First-principles data

zinc blende Si0.5Ge0.5, Cd substituting for Si, an ordered alloy, charge -1, spin 1/2, about Cs symmetry, nucleus: Ge with 3 Si at 2.37 to 2.38 Å and 1 Cd at 2.63 Å, with the most spin by DD-PBE0 on HSE06 geometries (remark: sensitive to the k-mesh; the isotropic part lacks core polarization) -> isotropic component of the germanium-73 hyperfine tensor -25.8 MHz, ⁷³Ge dipolar hyperfine constant T (A∥ = a_iso + 2T) -13.7 MHz
one tantalum atom adsorbed on the bare (0001) face of β-phase Si3N4 by transition-state theory on r²SCAN+rVV10 (remark: this method missed its lab check on barriers; the surface is metastable, as it has a lower form) -> k_hop per path along the easiest direction (T = 25 °C) 7.1e-42 s⁻¹, k_hop per path along the easiest direction (T = 100 °C) 4.6e-31 s⁻¹, k_hop per path along the easiest direction (T = 250 °C) 9.5e-19 s⁻¹, k_hop per path along the easiest direction (T = 400 °C) 6.4e-12 s⁻¹
Al(C2H5)Cl2* → Al(C2H5)Cl* + Cl* on D0₂₃-ZrAl3(110), Al-terminated by harmonic transition-state theory on RPBE//rev-vdW-DF2 -> log₁₀ of the forward rate constant kf (s⁻¹) at 200 °C 11.9, log₁₀ of the forward rate constant kf (s⁻¹) at 300 °C 12.1, log₁₀ of the forward rate constant kf (s⁻¹) at 400 °C 12.2, log10 of the reverse rate constant in s⁻¹ at 300 °C, per site at unit coverages 10.6, base-10 logarithm of the reactive sticking coefficient at 300 °C 0.0
gas-phase ligand exchange Ir(hfac)(CO)2 + BH3 → IrH(CO)2 + BH2OC(CF3)(CHC(CF3)(O)), hfac: hexafluoroacetylacetonate by transition-state theory with Eckart tunneling on PBE0-D3(BJ)//ωB97X-D3(BJ) (remark: not checked against measurements; overstated, as the saddle lies below the reactants) -> log₁₀ of the rate coefficient in cm³ molecule⁻¹ s⁻¹ at 100 °C in the high-pressure limit -13.8, log₁₀ of the rate coefficient in cm³ molecule⁻¹ s⁻¹ at 200 °C in the high-pressure limit -13.7, log₁₀ of the rate coefficient in cm³ molecule⁻¹ s⁻¹ at 300 °C in the high-pressure limit -13.6, log₁₀ of the rate coefficient in cm³ molecule⁻¹ s⁻¹ at 400 °C in the high-pressure limit -13.5
theta-aluminium oxide, Hf substituting for Al neighboring Hf substituting for Al, charge +1, spin 1/2, on the Al site with 6 O at a mean 1.93 Å and the Al site with 6 O at a mean 1.93 Å, about Cs symmetry, nucleus: Al with 6 O at 1.83 to 2.05 Å, 3.15 Å from the atom with the most spin by HSE06 hybrid DFT -> ²⁷Al nuclear quadrupole coupling constant (NQCC) 5.25 MHz, ηQ 0.15, local spin population from Voronoi analysis 0.002 electrons, spin-up minus spin-down s occupation in the atom's PAW sphere 0.001 electrons
reconstructed hydroxylated tetragonal SrTiO3(001), SrO-terminated, with OH bridging two Sr and lattice OH, after adsorbing 5.0 HCl per nm², 1.21 nm² supercell by rev-vdW-DF2//r²SCAN+rVV10 (remark: a rebuilt layer, which a real surface needn't reach) -> E_vac(modified) − E_vac(unmodified), each relative to the potential deep in the slab 1.46 eV
trinickel silicide (Ni3Si) (space group Pm-3m), S bound to the Ni vacancy, S with 11 Ni and 1 Si neighbors, one Si leaving its site to form the antisite Si_Ni by r²SCAN+rVV10 on rescaled r²SCAN geometries (remark: not checked against measurements; the small cell strains the interstitial, raising its energy) -> binding energy Eb between the vacancy and the S interstitial (zero-point vibrations omitted, positive if binding is favourable) 3.75 eV, S–vacancy binding energy (relative to interstitial S, positive for attraction, with r2SCAN ZPE correction) 3.79 eV
bilayer of H-WSeTe (Se-W-Te from the bottom) on H-WSeTe (Te-W-Se from the bottom) in AbA BaB stacking, atomic planes listed from the bottom, A/B/C for anions and a/b/c for cations by rev-vdW-DF2 (remark: not checked against measurements) -> VB edge position relative to E_vac on the upper side -4.366 eV, E_CBM − E_vac (top side) -3.522 eV
low-cristobalite SiO2(101) (single-silanol coverage: 4.9 nm⁻²), band of the O-C stretch of CH3 bonded to O (the 3rd highest in wavenumber of 3 such; one mode per cell) at the reacting site after the step O-H* + Hf(OMe)4 → O-Hf(OMe)3* + MeOH, 1.6 nm² surface cell by r²SCAN+rVV10 (remark: such values missed their lab check in r2SCAN+rVV10; the product may have lower forms) -> harmonic wavenumber 1062 cm⁻¹, harmonic frequency with H replaced by D 1046 cm⁻¹
amorphous phase of In-Ga-Zn-O with 4:1:1 cation stoichiometry, O atom (bonded to 2 In and 1 Ga; 2.60 Å from the defect) at an O vacancy holding two H (charge +2; as one H on metal and a hydroxyl; the missing O was bonded to 3 In and 1 Zn; nearest metals In at 2.1 Å, In at 2.3 Å, Zn at 2.3 Å, In at 2.6 Å and Ga at 3.3 Å) by LAK on r²SCAN geometries (remark: such values missed their lab check; a learned potential made the glass) -> electric quadrupole coupling constant C_Q of the O-17 nucleus 3.19 MHz
lone Au adatom at a square-microfaceted A step on Re(0001) by transition-state theory on PBEsol with r²SCAN+rVV10's prefactor (remark: the same calculation in r2SCAN+rVV10 missed its lab check on barriers) -> single-path rate of terrace migration by hopping at 25 °C 4.4e+08 s⁻¹, single-path rate of terrace migration by hopping at 100 °C 2.2e+09 s⁻¹, single-path rate of terrace migration by hopping at 250 °C 1.4e+10 s⁻¹, single-path rate of terrace migration by hopping at 400 °C 3.8e+10 s⁻¹
amorphous In-Ga oxide (In:Ga = 1:5), Ga atom (neighbours O at 1.81, 1.82, 1.82 and 1.90 Å; nearest metal Ga at 2.67 Å; 2.28 Å from the defect) at interstitial H (charge +1; as a hydroxyl; nearest metals Ga at 2.3 Å, In at 2.6 Å, Ga at 2.7 Å, In at 2.9 Å and In at 2.9 Å) by r2SCAN meta-GGA (remark: such values missed their lab check; a learned potential made the glass; the sign means little, as η is near 1) -> quadrupole interaction constant C_Q of the ⁷¹Ga nucleus -20.4 MHz, asymmetry parameter η of the electric field gradient tensor 0.96